First-principles data

intermetallic Li3Bi(0001) (P63/mmc), film 17.0 angstroms in thickness | HSE06+D3(BJ) | CBM depth below vacuum: 2.22 eV
Y2Sc3N5 (yttrium scandium nitride) (I4/mmm), (110) face, film 9.3 angstroms in thickness | PW91 | CBM depth below vacuum: 2.86 eV